Compound, Space group, Case, Theory, Remark, Result
Ag1 Au1 Pd1 Y1(100) surface, I4̄m2, film thickness 4.2 Å, MS1, doubtful: it includes the strain energy of another functional's geometry, specific surface energy 1.14 J/m2
La4SnSe3, I4/mmm, -, PBEsol, -, calculated E_gap 0.00 eV
P1 Sc5 Se4, I4/m, "Cl_Se, substituted fraction x = 1/12", r²SCAN, -, cell length a 8.635 Å; cell parameter along the c axis 5.404 Å; mean dopant–neighbour distance over the 6 closest atoms 2.865 Å; relative change in volume per atom -0.080 %
Ba2 Cu1 Pt1, R3m, -, PBEsol, -, D(E) averaged from about 0.4 eV below to about 0.4 eV above E_F 0.734 states/eV per atom
As4 Au1 La2 Ni3, P4̄m2, "neutral v_Au, 40-site supercell", r²SCAN, -, D(E) averaged from about 0.4 eV below to about 0.4 eV above E_F 0.438 states/eV per atom
Sc4 Si1 Te3, P2/c, "neutral v_Si, pure-element reservoirs, 32-atom supercell", r²SCAN, -, ΔE_f 3.33 eV
cadmium(II) selenide, Fm3̄m, "Hf_Cd, Hf doping level: 3.7%", PBEsol, -, D(E) averaged from about 0.4 eV below to about 0.4 eV above E_F 0.089 states/eV per atom
strontium orthogermanate, P2₁/c, "Si_O (site 3 of 4), substituted fraction x = 1/16", HSE06, -, calculated width of the largest electronic gap close to E_F 2.196 eV; calculated energy gap between occupied and unoccupied states 2.196 eV
Hf1 N1 Zr2(112̄0) surface, R3̄m, film thickness 6.4 Å, PBEsol, -, D(E) averaged from about 0.2 eV below to about 0.2 eV above E_F 1.179 states/eV per atom
nickel monosilicide, Pmmn, "Ga_Ni, substituted fraction x = 1/16", HSE06, -, D(E) averaged from about 0.4 eV below to about 0.4 eV above E_F 0.278 states/eV per atom
Au1 In1 Sc1(112̄0) surface, P6̄m2, film thickness 7.0 Å, r²SCAN, -, specific surface energy 1.23 J/m2
Ca2 Sr1 Zn3(101) surface, P4/mmm, film thickness 10.5 Å, r²SCAN, -, mean NN distance 3.008 Å; vertical distance between the film's topmost and bottommost nuclei 9.245 Å; minimum nearest-neighbour distance 2.534 Å